SeBr2 (Fdd2, #43) / r²SCAN+rVV10 / electric field gradient Vzz at the Br site 70.71 10²¹ V/m² / asymmetry parameter of the electric field gradient at the bromine site 0.37 / bromine-79 nuclear quadrupole resonance (NQR) frequency 269.7 MHz / ⁷⁹Br quadrupolar coupling constant CQ 527.8 MHz
Tl2PdBr6 (R-3) / r²SCAN+rVV10 / electric field gradient Vzz at the Br site 52.54 10²¹ V/m² / asymmetry parameter of the electric field gradient at the bromine site 0.00 / bromine-79 nuclear quadrupole resonance (NQR) frequency 196.1 MHz / ⁷⁹Br quadrupolar coupling constant CQ 392.1 MHz